Ru(0001) slab with an ordered (2×2) overlayer of O adatoms in threefold hcp positions (¼ monolayer), surface Ru atom (bonded to H and 9 Ru, and to B of the adsorbate; 1.2 Å below the adsorbate-free surface's top heavy atom; one of 2 alike) beside reacted BH3 (split into BH2 (on O and Ru) and H (on Ru)), surface coverage 0.99 nm⁻²
functional: PBEsol ΔSCF on r2SCAN+rVV10 geometries
remark: its lab check passed, but had no case like this; other products may be lower
core-level Ru 3d5/2 binding energy (from the Fermi level, calibrated to one measured line): 279.74 eV
core-level Ru 3d5/2 binding-energy shift (relative to the substrate's own line): -0.25 eV